Calculated properties

With r2SCAN meta-GGA, we obtain for silicon at a Σ = 19 (331)[1-10] symmetrical tilt boundary in an fcc aluminum bicrystal (most stable interstitial site, one solute atom per 0.87 nm²) (remark: this method missed its lab check) a segregation energy ΔE<sub>seg</sub> from a bulk Al substitutional site (negative if bound) of -0.19 eV.

With r2SCAN meta-GGA, we obtain for Ag at the (11-23)[1-100] symmetric tilt grain boundary in hcp Ru (1.21 solute atoms per nm²) (remark: this method missed its lab check) an E<sub>seg</sub> at the most stable site (reference: most stable site in bulk Ru, negative = bound) of -1.25 eV.

Calculations on the V<sub>C</sub>-Si<sub>C</sub> complex in 4H-SiC (on the hexagonal site of C and the quasi-cubic site of C, net spin 0 μB at charge 0 and 1 μB at charge -1) with HISS (remark: this method missed its lab check) yield a (0/-) defect level above the top of the valence band of 3.13 eV and a (0/-) defect level below the bottom of the conduction band of 0.55 eV.

Calculations on Sn incorporated on the Si sublattice where Si-terminated CoSi<sub>2</sub>(111) meets Ru(0001) in a coincidence lattice (one solute atom per 0.86 nm², matched at 7:13 surface cells, rotated by 5.2°, Ru strained by 2% and 2%) with r2SCAN meta-GGA (remark: not checked against measurements; an idealized interface, with no sites tried inside the Ru; the conductor would break within itself first) yield a surface segregation energy of a substitutional solute from bulk CoSi<sub>2</sub> onto the CoSi<sub>2</sub> fracture surface (< 0 when bound) of -1.85 eV.

Calculations on a single Ag adatom at a B step (with a triangular microfacet) of Ir(111) with transition-state theory on r2SCAN+rVV10 (remark: this method missed its lab check on barriers; the program warned about an electronic state) yield an interlayer mass-transport rate per path, hopping mechanism, downward, at 25 °C of 930000 s⁻¹, an interlayer mass-transport rate per path, hopping mechanism, downward, at 100 °C of 1.6e+07 s⁻¹, an interlayer mass-transport rate per path, hopping mechanism, downward, at 250 °C of 4.2e+08 s⁻¹ and an interlayer mass-transport rate per path, hopping mechanism, downward, at 400 °C of 2.6e+09 s⁻¹.

With DFT (PBEsol), we obtain for a single Cl adatom on the bare wurtzite ZnO(10-10) surface (remark: the same calculation in r2SCAN+rVV10 missed its lab check on barriers) a minimum activation energy for surface diffusion by hopping of 0.278 eV and an activation energy for surface diffusion by hopping, second-lowest-barrier direction of 1.172 eV.

With ωB97M-V/SMD//B3LYP-D4, we obtain for intermediate IM2 in the attack of H<sub>3</sub>PO<sub>4</sub> on Zr(OH)<sub>2</sub>F-OZr(OH)<sub>3</sub> (a molecular model of ZrO<sub>2</sub>) leading to Zr–O cleavage in water (3 further explicit waters, etchant at 1 mol/L, a path on which the metal first binds the new group; at this point: with the bond whole and a new group other than water on the metal) a WBI(Zr–O_leaving) of 0.43, an IAO partial charge of the central Zr of 1.79 e and a charge of the departing O atom in the intrinsic atomic orbital basis of -0.83 e.

With r2SCAN-D4//ωB97X-D3(BJ), we obtain for the gas-phase reaction Hf(MeCp)2(CH3)2 + Si(OH)(NH2)3 → Hf(OSi(NH2)3)(MeCp)2(CH3) + CH4 (second reactant: a molecular model of a silanol on nitride; surface modeled: silicon nitride) (remark: not checked against measurements) a singlet TS enthalpy relative to isolated reactants (T = 298 K) of 1.6 kJ mol⁻¹.

With RPBE//r2SCAN+rVV10, we obtain for the removal of one surface atom as SiCl3(g) on initially bare Si(100), with buckled dimers (p(2×2)), after adsorbing 5.1 HCl per nm² (1.18 nm² cell) (remark: not checked against measurements; a rebuilt layer, which a real surface needn't reach; an upper bound) a removal energy at the easiest site found, with any ligands taken from the surface of 2.30 eV.

With B3LYP-D4/C-PCM, we obtain for the second intermediate in the aqueous cleavage of the Si-Ge bond of Si(GeH<sub>3</sub>)<sub>2</sub>(OH)-GeH<sub>3</sub> (a cluster model of SiGe) by OH⁻ with N(CH<sub>3</sub>)<sub>4</sub>⁺ (3 further explicit waters, etchant at 1 mol/L, its parts already together, associative path; at this point: with the bond broken and a new group on the center) an internuclear distance of the scissile Si–Ge bond to the leaving group of 4.354 Å.

Calculations on the reaction P(SiH3)3(g) + Cl* → P(SiH3)2* + SiH3Cl(g) (exchange with a surface group; the two bonds swap partners) at a surface Ge atom on chlorine-passivated germanium (001) surface with 2×1 periodicity (2.56 nm² cell) with RPBE//r2SCAN+rVV10 (remark: not checked against measurements; includes a rearrangement after desorption) yield an energetic span δE, max(E<sub>j</sub> − E<sub>i</sub>) with state j after state i, desorption included of 2.40 eV.

Calculations on the wet-etch reaction in which liquid water breaks the Ge-Ge bond of germanium modeled as a Ge(GeH<sub>3</sub>)(OH)<sub>2</sub>-GeH<sub>3</sub> cluster (4 further explicit waters, in pure water, associative path) with PBE0-D3(BJ)/SMD//B3LYP-D4 (remark: this method missed its lab check; ωB97M-V's barriers for Ge and SiGe are far above those from measured etch rates) yield an activation free energy at 25 °C (largest rise from the reactants or any earlier minimum) of 127.1 kJ mol⁻¹ and a per-bond log10 TST rate (rate in s⁻¹) in water alone at T = 25 °C of -9.5.

With binary-encounter-Bethe (BEB) theory on G0W0 levels//ωB97X-D3(BJ), we obtain for gaseous Ca(O2CH) (name: (formato)calcium) (remark: not checked against measurements) an electron kinetic energy at the ionisation cross-section peak (E<sub>peak</sub>) of 64 eV.

With ωB97M-V/SMD//B3LYP-D4, we obtain for the aqueous cleavage of the Si-O bond of Si(OH)2-O in the ring Si(OH)2O(SiH2O)3 (a cluster model of SiO2) by HF with H3PO4 (3 further explicit waters, etchant at 1 mol/L, its parts already together, associative path) (remark: this method missed its lab check) an activation free energy at 25 °C (largest rise from the reactants or any earlier minimum) of 56.3 kJ mol⁻¹ and a common logarithm of the transition-state theory (TST) rate per bond per second with 1 molar pre-associated etchant at 25 °C of 2.9.

Calculations on the reaction MoCp2Cl2(g) + 2 chd(g) → Mo(s) + 2 C6H6(g) + 2 CpH(g) + 2 HCl(g) (chd: 1,3-cyclohexadiene) with rev-vdW-DF2 (remark: this method missed its lab check, putting depositions too far uphill) yield an electronic reaction energy ΔE<sub>r</sub> of 0.83 eV, a ΔG<sub>rxn</sub> (200 °C, each gas at 1 bar) of -1.62 eV, a ΔG<sub>rxn</sub> (300 °C, each gas at 1 bar) of -2.06 eV and a ΔG<sub>rxn</sub> (400 °C, each gas at 1 bar) of -2.50 eV.

Calculations on a Zn atom (bonded to 4 O; 3.44 Å from the defect) at an O vacancy holding two H (charge 0; as two H on metals; the missing O was bonded to 4 Zn; nearest metals Zn at 1.7 Å, Zn at 2.0 Å, Zn at 2.1 Å, Zn at 2.6 Å and In at 3.1 Å) in a-In-Zn-O (cation ratio In:Zn = 1:5) with HSE06 on r2SCAN geometries (remark: such values missed their lab check; a learned potential made the glass) yield a zinc-67 quadrupolar coupling C_Q of 15.1 MHz.

Calculations on the La<sub>Zr</sub>-C<sub>O</sub> complex in monoclinic ZrO<sub>2</sub> (charge 0, spin 1/2, on the O site with 4 Zr at a mean 2.21 Å, about C1 symmetry, nucleus: Zr with 6 O at 2.03 to 2.22 Å and 1 C at 2.54 Å, 2.54 Å from the atom with the most spin) with DD-PBE0 on HSE06 geometries yield a C<sub>Q</sub>(⁹¹Zr) of -32.8 MHz and a Voronoi atomic spin population ρ of 0.061 electrons.

With HSE06 on r2SCAN geometries, we obtain for an O atom (bonded to 3 In and 1 Zn at 1.98 to 2.59 Å) in amorphous In-Zn oxide (In:Zn = 2:1) (defect-free, quenched sample 4) (remark: such values missed their lab check; a learned potential made the glass) a ¹⁷O C_Q of -2.41 MHz.

Calculations on an O atom (bonded to 3 Al at 1.75 to 1.89 Å; 2.7 Å from the defect's centre; 2.6 Å into the amorphous Al2O3 from the interface) at an O vacancy with 2 N in place of 2 O beside it (charge +2; 0.6 Å into the amorphous Al2O3 from the interface) in a stack of amorphous Al<sub>2</sub>O<sub>3</sub> film on amorphous InGaZnO<sub>4</sub> with HSE06 hybrid DFT (remark: one small model of the interface; includes a wider rearrangement of the stack; an unsure alignment; atoms move off their sites) yield a ground-state intrinsic atomic orbital (IAO) charge on the oxygen atom of -0.88 e.

With PBEsol on rescaled r2SCAN geometries, we obtain for (10-10) cleavage with B replacing N atoms at the fracture plane in TaN (No. 187) (WC-type structure, 2.95 B per nm² or 1 per 4 primitive cells of the plane, neutral cell, cut between atomic planes 1.70 Å apart, with N outermost on one side and Ta on the other) (remark: not checked against measurements; may be of another magnetic state; the guest affects this cut only indirectly) a rigid ΔW<sub>sep</sub> per B atom (doped minus pure crystal) of -1.36 eV, a peak cohesive stress in unrelaxed cleavage, approximated by the stress at r2SCAN's peak-stress opening of 53.1 GPa and an estimated change in peak cohesive stress (σ<sub>max</sub> − σ<sub>max</sub>,pure)/σ<sub>max</sub>,pure at the r2SCAN peak-traction opening of -15.6 %.

With rev-vdW-DF2, we obtain for AlH2(Me-amd) adsorbed on Al/Cu-terminated η2-CuAl(001) (axes b < c < a) (Me-amd: N,N'-dimethylacetamidinate) a largest C-N bond length inside the adsorbate of 1.57 Å, an Al–C bond length in the adsorbate of 2.46 Å, a d(C–C) in the adsorbate of 1.52 Å and a largest Al-H bond length inside the adsorbate of 1.68 Å.

Calculations on an O atom (bonded to 2 In and 2 Zn; 3.22 Å from the defect) at an O vacancy holding two H (charge 0; as one H on metal and a hydroxyl; the missing O was bonded to 3 In; nearest metals In at 2.0 Å, In at 2.2 Å, In at 2.3 Å, Zn at 3.0 Å and In at 3.2 Å) in amorphous InGaZnO<sub>4</sub> with LAK on r2SCAN geometries (remark: such values missed their lab check; a learned potential made the glass; includes a lasting rearrangement of the glass; the sign means little, as η is near 1) yield a ¹⁷O C_Q of 1.72 MHz.

Calculations on an added Mn atom in a-SiCN:H (H content 39 at.%) (mean over cells' lowest sites) with r2SCAN meta-GGA (remark: not checked against measurements; the glass is a bond-switching model; charge or spin leaves the guest in some cells; inside a band) yield a (3+/2+) defect level above the top of the valence band of -1.09 eV.

Calculations on I<sub>Sb</sub> in ordered AlSb<sub>0.75</sub>As<sub>0.25</sub> (No. 215) (an ordered alloy) with r2SCAN+rVV10 with HSE06 band edges (remark: spin-orbit coupling matters here, and is left out; a charge may not be stable) yield a (2+/+) defect level above the top of the valence band of 1.15 eV, a (2+/+) defect level below the bottom of the conduction band of 0.27 eV, a (+/0) defect level above the top of the valence band of 1.24 eV and a (+/0) defect level below the bottom of the conduction band of 0.19 eV.